Simulation summary

According to r2SCAN, a free-standing (10-10) slab, 1.27 nm thick, of titanium (P63/mmc, No. 194) (10 atomic layers thick, both Ti surface layers 0.85 Å above the subsurface layer as cut, current in the [1-210] direction at 300 K) (remark: not checked against measurements; magnetic here, unlike the bulk, perhaps spuriously; functionals differ widely on its moments) has a ballistic conductance per width (Fermi level shifted by -0.2 eV) of 10.2 G₀/nm, a ballistic conductance per width (Fermi level shifted by -0.1 eV) of 9.04 G₀/nm, a ballistic conductance per width (Fermi level shifted by +0.1 eV) of 10.2 G₀/nm and a ballistic conductance per width (Fermi level shifted by +0.2 eV) of 11.6 G₀/nm.